Task: estimate the MACE-MPA-0 (machine-learned potential) result for the (101̄0) face of Zn₂Al₇ (P3̄1m) (film thickness 16.9 Å).
Answer: surface energy 0.8 J/m2

Q: What does vdW-DF3-opt2 give for the neutral In vacancy (V_In) (site 2 of 2) in ordered In₀.₇₅Ga₀.₂₅Sb (I4̄2m) (pure-element reservoirs, 40-atom supercell) (remark: doubtful: it includes the strain energy of another functional's geometry)?
A: The formation energy is 1.9 eV.